{"compound": "fcc Ni", "method": "PBE", "E_f [eV atom⁻¹]": 0.0}
{"compound": "Cr3MnZnB5", "space_group": "Cmcm", "method": "r2SCAN", "E_f [eV atom⁻¹]": -0.3}